DFT results

Crystal & Space group & System & Method & Result \\
\hline
rhombohedral Ni$_{3}$Se$_{2}$(0001) surface & - & 9.5 Å thick & v2-sregTM & calculated band gap 0.00 eV \\
tetragonal Al$_{3}$Cu$_{2}$Fe$_{4}$Ga$_{3}$ & #139 & - & PBEsol & volumetric mass density 7.324 g/cc; average nearest-neighbor distance 2.469 Å; cell parameter a 4.129 Å; unit-cell parameter c 17.03 Å; avg. distance from Al to its 14 NNs 2.673 Å; avg. distance from Ga to its 14 NNs 2.672 Å \\